First-principles data

At the r2SCAN meta-GGA level, MnNdB4 (space group #55) shows a second-order elastic constant C11 of 455 GPa, a second-order elastic constant C12 of 41.3 GPa, a second-order elastic constant C13 of 71.3 GPa, a second-order elastic constant C22 of 444 GPa, a second-order elastic constant C23 of 69.1 GPa and a second-order elastic constant C33 of 289 GPa.

According to r2SCAN meta-GGA, Ir2TiHfCa (space group #119) has a second-order elastic constant C11 of 155 GPa, a second-order elastic constant C12 of 128 GPa, a second-order elastic constant C13 of 105 GPa, a second-order elastic constant C33 of 211 GPa, a second-order elastic constant C44 of 32.2 GPa and a second-order elastic constant C66 of 53.4 GPa.

According to r²SCAN+U, GeWO4 (space group C2/c) has a second-order elastic constant C44 of 48.8 GPa, a second-order elastic constant C55 of 62.4 GPa, a second-order elastic constant C66 of 2.0 GPa, a second-order elastic constant C15 of 0.6 GPa, a second-order elastic constant C25 of 1.7 GPa and a second-order elastic constant C35 of -0.4 GPa.

According to r2SCAN meta-GGA, Y11Lu5O24 (space group #1) has a second-order elastic constant C44 of 71.1 GPa, a second-order elastic constant C55 of 64.2 GPa, a second-order elastic constant C66 of 64.2 GPa, a second-order elastic constant C14 of 0.0 GPa, a second-order elastic constant C15 of -0.4 GPa and a second-order elastic constant C16 of -0.4 GPa.

At the r2SCAN meta-GGA level, RuMo4Nb5 (space group #123) shows a second-order elastic constant C11 of 406 GPa, a second-order elastic constant C12 of 147 GPa, a second-order elastic constant C13 of 139 GPa, a second-order elastic constant C33 of 406 GPa, a second-order elastic constant C44 of 61.2 GPa and a second-order elastic constant C66 of 67.4 GPa.

According to r2SCAN meta-GGA, TaHf2Sc3N6 (space group #12) has a second-order elastic constant C46 of 22.5 GPa.

At the r2SCAN meta-GGA level, AgNi2Ca8 (space group #2) shows a second-order elastic constant C44 of 13.9 GPa, a second-order elastic constant C55 of 15.4 GPa, a second-order elastic constant C66 of 9.7 GPa, a second-order elastic constant C14 of -1.9 GPa, a second-order elastic constant C15 of -0.3 GPa and a second-order elastic constant C16 of 3.3 GPa.

At the r2SCAN meta-GGA level, Sr2CaB2O6 (space group #12) shows a second-order elastic constant C46 of 13.3 GPa.